Calculated properties

Compound, Case, Functional, Remark, Ionisation energy [eV]
SnSb2S2Te2, sheet, HSE06@PBE, doubtful, 4.68
CrOBr, sheet, r²SCAN, -, 5.89
WSSe, "sheet, +2% biaxial strain in its plane", GGA-PBE, doubtful, 5.70
InSe (indium monoselenide), "sheet, +1.6% uniaxial strain in its plane, at right angles to a shortest lattice vector", HSE06@PBE, -, 6.31
lead tin iodide PbSnI6, "sheet, +1.2% biaxial strain in its plane", GGA-PBEsol, -, 6.22
PbSe (lead selenide), "sheet, on the lattice of SnSe", r²SCAN, -, 4.21
ordered Sn0.5Ge0.5O, sheet, MS2, -, 5.84
ordered W0.5Mo0.5Se2, "sheet, -1% biaxial strain in its plane", PW91, -, 5.21